Calculated properties

Compound, Symmetry, System, Functional, Remark, Result
polar orthorhombic (Pca21) Hf0.5Zr0.5O2 with Sr on 3.12% of the cation sites and compensating vacancies on 1.56% of the O sites, -, "clamped to the polar phase's (001) plane at -2% biaxial strain, in its own lowest orientation, one quasi-random Zr16Hf15SrO63 cell", r2SCAN+rVV10, not checked against measurements, film energy relative to the polar orthorhombic phase (Pca2_1) film -23.9 meV per formula unit
zinc-blende boron monophosphide, -, Er on the B site, r2SCAN with HSE06 band edges, not converged with the cell's size, ZPL of the conduction-band-to-defect transition (initial charge state +1) 1.55 eV; reorganization energy for electron capture by the q = +1 defect 0.15 eV; average phonon energy for electron capture in charge state +1 53 meV; lower bound on the Huang–Rhys factor S for electron capture in charge state +1 2.8; classical barrier for nonradiative electron capture in the +1 charge state 3.24 eV; full width at half maximum of the emission band at room temperature for electron capture at charge +1 0.24 eV
amorphous In-Ga-Zn oxide (In:Ga:Zn = 1:3:6), -, "O atom (neighbours Ga at 1.81 Å (which has 4 O), Zn at 1.92 Å (5 O), Zn at 1.94 Å (4 O)), defect-free, quenched sample 6, 1 eV broadening, energy scale calibrated to ZnO's measured peak", LAK with a full core hole on r2SCAN geometries, such values missed their lab check; a learned potential made the glass, "O K-edge onset energy (σ = 0.25 Mb) 532.12 eV; absorption-weighted mean photon energy ⟨E⟩ at the O K edge from 528 to 548 eV 538.69 eV; E_peak (O K-edge XAS, peak 1 of 3) 534.8 eV; O K-edge XAS peak position (peak 2 of 3) 536.9 eV; O K-edge photoabsorption peak location (no. 3 of 3) 542.9 eV"
BeSe, F-43m, "in tension along [110], other stresses relaxed", r2SCAN meta-GGA, -, volumetric strain at a tensile strain of 30% 13.4 %
exchange reaction GeH3Cl(g) + SiH4(g) → GeH4(g) + SiH3Cl(g), -, -, CCSD(T)//ωB97X-D3(BJ), not checked against measurements, enthalpy change of the reaction at 298 K -22.0 kJ/mol
h-boron nitride, -, "Va_{N}–Be_{B} complex, at the measured lattice, charge -1, spin 1/2, about C2v symmetry, nucleus: B with 2 N at 1.47 to 1.52 Å, with the most spin, mean of 2 alike", r2SCAN on HSE06 geometries, in a test radical the isotropic part was over 25% off the all-electron value, isotropic hyperfine parameter a for ¹¹B 33.8 MHz; ¹¹B anisotropic hyperfine constant b (A∥ = a + 2b) 18.6 MHz
"gallium zinc oxide (amorphous, 5 Ga per 1 Zn)", -, "O atom (bonded to 3 Ga at 1.84 to 1.96 Å), undefected host, quenched structure no. 4", HSE06 on r2SCAN geometries, such values missed their lab check; a learned potential made the glass, ¹⁷O quadrupolar coupling constant C_Q 5.54 MHz
diamond-cubic Ge, Fd-3m, "C on Ge's site next to C on Ge's site, net spin 1 μB at charge -1 and 0 μB at charge -2", HISS + one-dimensional multiphonon theory with HSE06 coupling, "the spin is unsure; the pair isn't bound at some charges; such values missed their lab check badly, and real capture can be far faster", σ_n(T = 300 K) for direct multiphonon capture of an electron at a defect of charge -1 1.2e-15 cm²
AlH(CH3)2Cl* → Al(CH3)2Cl* + H* on the Al-terminated Al3Ta(110) surface, -, -, harmonic transition-state theory on optB88-vdW//rev-vdW-DF2, the same calculation in rev-vdW-DF2 missed its lab check on barriers, "decadic logarithm of the forward rate coefficient in s⁻¹ at 200 °C 5.9; decadic logarithm of the forward rate coefficient in s⁻¹ at 300 °C 6.9; decadic logarithm of the forward rate coefficient in s⁻¹ at 400 °C 7.6; log10 of the reverse rate constant in s⁻¹ at 300 °C, per site at unit coverages 9.3"
zincblende gallium phosphide, "F-43m, cubic", "P_{Ga}, charge 0, C3v symmetry, local vibrational mode: the 2nd highest of 3, mostly of atoms other than the defect's P, 2-fold degenerate, in a phonon gap", r2SCAN meta-GGA, -, highest proportion of the mode's vibrational kinetic energy localised on any one of the 3 P neighbours 2.23 Å from the P of the defect 0.19; proportion of the mode's vibrational kinetic energy localised on one P neighbour 2.23 Å from the P of the defect (2nd highest of 3 such neighbours) 0.16; 3rd largest fractional contribution to the kinetic energy of the mode among the 3 phosphorus atoms 2.23 Å from the defect's phosphorus atom 0.16; fractional contribution of the defect's phosphorus atom to the kinetic energy of the mode 0.04
a-InGaZnO (In:Ga:Zn = 1:1:4), -, "Zn atom (bonded to 4 O; 3.88 Å from the defect) at interstitial H (charge -1; as H on metal; nearest metals Zn at 1.7 Å, In at 2.0 Å, Zn at 2.8 Å, In at 3.3 Å and Zn at 3.4 Å)", r2SCAN meta-GGA, such values missed their lab check; a learned potential made the glass; usually not the lowest form at this charge, electric quadrupole interaction constant C_Q(⁶⁷Zn) -28.5 MHz; quadrupolar asymmetry parameter η_Q 0.64
monoclinic HfO2, P21/c, "Ca on Hf's site next to a vacancy of O, on the O site with 3 Hf neighbours at a mean 2.08 Å, net spin 0 μB at charge 0 and 1 μB at charge -1, in a metastable form at charge -1", HSE06 hybrid DFT, such values missed their lab check, "lattice relaxation energy in charge state 0, starting from the relaxed structure of charge state -1 1.34 eV; Huang–Rhys factor in charge state 0, starting from the geometry of charge state -1 43; effective phonon frequency ħΩ for charge state 0 in the 0/-1 configuration coordinate diagram 27 meV; lattice relaxation energy in charge state -1, starting from the relaxed structure of charge state 0 1.34 eV; Huang–Rhys factor in charge state -1, starting from the geometry of charge state 0 40; effective phonon frequency ħΩ for charge state -1 in the 0/-1 configuration coordinate diagram 28 meV"
"indium gallium oxide (amorphous, 1 In per 5 Ga)", -, "O atom (bonded to 1 In and 3 Ga; 2.85 Å from the defect) at interstitial H (charge -1; as H on metal; nearest metals Ga at 1.7 Å, In at 1.8 Å, Ga at 2.3 Å, In at 2.8 Å and Ga at 3.6 Å)", LAK on r2SCAN geometries, "such values missed their lab check; a learned potential made the glass; usually not the lowest form at this charge; the sign means little, as η is near 1", ¹⁷O quadrupolar coupling constant C_Q -3.44 MHz
w-aluminum nitride, -, "Pt_{Al}, charge -1, spin 1, about Cs symmetry, nucleus: Al with 4 N at 1.89 to 1.90 Å, 4.95 Å from the atom with the most spin", HSE06 hybrid DFT, the isotropic part lacks core polarization, principal ²⁷Al hyperfine coupling of smallest magnitude 7.12 MHz; intermediate-magnitude principal value of the ²⁷Al hyperfine tensor 7.12 MHz; aluminum-27 A-tensor principal value with the largest magnitude 9.75 MHz
beta-silicon nitride, -, "Zn_{Si}, neutral defect with 2 unpaired electrons, concentration 1 × 10²⁰ cm⁻³, directionally averaged", HSE06 (partly with r2SCAN force constants) + T-matrix and Boltzmann transport, the same calculation in r2SCAN missed its lab check; leaves out scattering by the defect's spin or reorientation; may not be converged in the phonon mesh; this method makes the pure crystal's conductivity far too high; the force constants are rough, excess thermal resistivity at room temperature 10 m K/kW
one rhodium atom replacing silicon 2.1 Å into CsCl-type RuSi from the (110) facet terminated by ruthenium and silicon, -, -, RPBE on rescaled rev-vdW-DF2 geometries, the same calculation in rev-vdW-DF2 missed its lab check on pure metals, "ΔE_sub (Rh from Rh(s), Si to Si(s)) 1.94 eV; solute segregation energy (zero at the corresponding site 4.2 Å deep, negative where this site is more stable) -0.21 eV"